First-principles data

crystal, symmetry, system, theory, result, experiment
Sb₂Si₃O₉, No. 176, -, r2SCAN+rVV10, mass per unit volume 4.18 g/cm³; ΔE vs. competing phases -4 meV atom⁻¹; atomisation energy per atom 5.75 eV per atom, -
Ti₃Tc₂In, No. 123, -, DFT-r2SCAN, average volume per atom 16.2 Å^3/atom, -
Ti4MoC5, I4/m, -, DFT-r2SCAN, calculated bandgap energy 0.00 eV, -
MgPt₂Ge, No. 194, -, DFT-r2SCAN, mass per unit volume 12.17 g/cm³; ΔE vs. competing phases 60 meV atom⁻¹; atomisation energy per atom 4.88 eV per atom; total DOS at the Fermi energy 0.38 per eV per atom, -
cadmium indium sulfide, No. 227, -, DFT-HSE06, calculated bandgap energy 2.29 eV, "band gap 2.21 eV (300 K, indirect, reflectivity)"
SrMg₅Ge₂, No. 71, (121)-oriented surface, DFT-r2SCAN, γ_surf 0.70 J/m², -
Sb₃S₂, No. 166, -, r2SCAN+rVV10, calculated bandgap energy 0.00 eV, -
Y₃C, No. 164, -, vdW-DF3-opt2, average volume per atom 24.8 Å^3/atom, -
Lu₂WO₆, No. 13, -, DFT-HSE06, magnetization M 0.00 μB per atom, -
Cu3Au-type MnZn₃, -, -, DFT-r2SCAN, magnetization M 0.00 μB per atom, -
BaCd(SeO₃)₂, No. 62, (001)-oriented surface, "G0W0 from r2SCAN, with the vacuum from r2SCAN", G₀W₀ ionisation potential (IP) 7.56 eV; G0W0 electron affinity 1.83 eV, -
ScVGe, I4/mmm, -, DFT-PBEsol, average energy of a set of vacancies 2.31 eV, -